Calculated properties

We ran WC on the (110) surface of Sc5Ag4Al [P4/mmm] (9.6 Å film) (remark: doubtful: it includes the strain energy of another functional's geometry) and found that its specific surface energy is 1.32 J/m2.

We ran GGA-PBEsol on a thin film exposing the (100) face of PdNiP (about 14 Å thick (on the ordered crystal's own axes), with Mn for the outermost Ni) and found that its electron work function is 4.69 eV.

When a W-for-Si substitution in wurtzite SiC (1 in 36) is calculated with HLE17 (remark: doubtful), the calculated largest gap near EF is 1.399 eV. When undoped SiC (2H, P63mc) is measured, the band gap is 3.3 eV (indirect).

When a C-for-N substitution (next to 6 Ta) in Ta2VN3 [P-6m2, hexagonal] (1 in 12) is calculated with r²SCAN, the substitution energy E_sub is 2.04 eV.

We ran DSH on a neutral O monovacancy (site 2 of 4) in YScGe2O7 [C2, monoclinic] (33-atom cell) and found that its calculated largest gap near EF is 5.828 eV and its calculated gap between the highest occupied and lowest unoccupied levels is 5.828 eV.

We ran r²SCAN on a (110) slab of CoNi4 [I4/m, tetragonal] (11.6 Å film) and found that its density of electronic states g(E) within roughly 0.2 eV on either side of the Fermi level is 1.058 states/eV per atom, its spin polarization near the Fermi level is -71.21 % and its highest spin magnetic moment among all atomic sites is 2.052 μB.

We ran r²SCAN on a neutral W monovacancy (site 2 of 2) in TaNbW2Co12 [P3m1, trigonal] (48-atom cell) and found that its density of electronic states g(E) within roughly 0.4 eV on either side of the Fermi level is 0.682 states/eV per atom, its spin polarization near the Fermi level is -42.78 %, its cell spin magnetic moment is 23.32 μB and its highest spin magnetic moment among all atomic sites is 1.379 μB.

We ran SevenNet-l3i5 (machine-learned potential) on a (11-20) slab of LaMnSbO6 [P312, trigonal] (7.7 Å film) and found that its specific surface energy is 1.09 J/m2.